At the VASP (PBEsol) level, BAs grown in a hydrogen ambient (10^−1 bar, 1600 °C, anion share 1) with Si at a doping level of 10^15.7 cm⁻³ and given a post-growth anneal at 1000 °C shows a log₁₀ of the free-hole density nh in cm⁻³ of 17.63, an EA − EV of 0.0444 eV, a base-10 logarithm of the compensating charge per cubic centimeter of 14.92, a log10 of the solid solubility limit in atoms/cm³ of 20.52 and a supersaturation in energy terms of -2.15 eV.
According to VASP (PBEsol with hybrid band edges), magnesium-doped InP with a dopant concentration of 10^15.4 cm⁻³, grown at 600 °C and anion share 0.7 has a log₁₀ of the free-hole density nh in cm⁻³ of 15.40, an EA − EV of 0.0331 eV, a base-10 logarithm of the compensating charge per cubic centimeter of 12.7 and a supersaturation in energy terms of -0.514 eV.
At the VASP (PBEsol) level, 4H-SiC, doped with 10^20.35 cm⁻³ Al, grown at 2000 °C with anion share 1 shows a log₁₀ of the free-hole density nh in cm⁻³ of 20.35, an EA − EV of 0.160 eV and a supersaturation in energy terms of -0.164 eV.
According to VASP (PBEsol with hybrid band edges), GaP, doped with 10^18.4 cm⁻³ Mg, grown at 720 °C with anion share 0.5 and 10^−1 bar of hydrogen, annealed at 550 °C has a log₁₀ of the free-hole density nh in cm⁻³ of 17.73, an EA − EV of 0.0392 eV and a supersaturation in energy terms of 0.302 eV.